PBEsol run on S5 Se2 Zn7 (space group R3m, #160) finished: directionally averaged hole effective mass (harmonic mean) = 0.385 m₀
HSE06@PBE run on ordered AlSb0.25P0.25As0.5 (space group Pm, #6), biaxially strained by -3% in the (001) plane, cell otherwise fixed finished: calculated minimum direct energy gap = 1.040 eV
LDA run on Bi2 Fe1 Se4, freestanding sheet, isotropic in-plane strain of +6% finished: near-Fermi-level density of states (DOS, window half-width ≈ 0.2 eV) = 0.935 states/eV per atom, spin polarization around the Fermi energy = -76.36 %, maximum local spin moment = 3.193 μ_B, strain energy per atom = 47.08 meV atom⁻¹, mean in-plane stress (σ_xx + σ_yy)/2 (negative in compression) = 5.805 N/m
GW (G0W0 from PBE) run on half-Heusler NbCoSn finished: calculated minimum direct energy gap = 1.609 eV
PBEsol run on As2 Na1 Sn2 (space group R-3m, #166), under 2 GPa pressure finished: near-Fermi-level density of states (DOS, window half-width ≈ 0.2 eV) = 0.314 states/eV per atom
HSE06@PBE run on Cd5 Hg1 S6 (space group P3m1, #156) finished: calculated band gap = 1.55 eV
PBE+D3(BJ) run on ordered Hf0.25Zr0.25Ti0.5S2 (space group P3m1, #156), +4.5% (0001) biaxial strain finished: strain component in the direction normal to (0001) = -1.991 %
PBE run on Ag2 Au3 In2 Sn3 (space group C2/m, #12) finished: volume = 24.2 Å³ per atom
PBE run on Ta3 Te2 (space group Aem2, #39) finished: formation energy from the elements = -0.18 eV/atom
WC run on NbVGa6 (space group C2/m) finished: near-Fermi-level density of states (DOS, window half-width ≈ 0.2 eV) = 0.226 states/eV per atom
PBEsol run on Hf1 Li8 O6 (space group R-3, #148), +1.2% (0001) biaxial strain (remark: doubtful) finished: electron band mass = 1.49 m₀
optB86b-vdW run on zirconium mononitride (space group P6_3/mmc, #194), P-3m1 symmetry prior to optimization (remark: doubtful) finished: avg. Fermi velocity v_F = 4.588 10⁵ m/s